Computed values

| Formula | Space group | Method | Remark | Magnetization M [μB/atom] |
|---|---|---|---|---|
| PtCoY2 | P4/mmm | r2SCAN meta-GGA | - | 0.2 |
| Co12Ti3Ta | Immm | r2SCAN meta-GGA | doubtful | 0.9 |